Simulation summary

3C-SiC, ruthenium-for-silicon substitution, 3C polytype, charge +1, spin 1/2, about D2d symmetry, nucleus: C with 4 Si at 1.88 to 1.89 Å, 3.63 Å from the atom with the most spin, mean of 4 alike / r2SCAN on HSE06 geometries / net spin on the atom (in its Voronoi cell): 0.006 electrons
monoclinic HfO2 [P21/c], C on O's site next to Sc on Hf's site, charge +2, spin 1/2, on the O site with 3 Hf at a mean 2.08 Å, about C1 symmetry, nucleus: Sc with 6 O at 2.04 to 2.24 Å and 1 C at 2.65 Å, part of the defect, 2.65 Å from the atom with the most spin / DD-PBE0 on HSE06 geometries / net spin on the atom (in its Voronoi cell): 0.002 electrons